Sr2NbTiO6 in I4/m
functional: DFT (PBE)
average DOS within approximately ±0.2 eV of the Fermi level: 0.213 states/eV per atom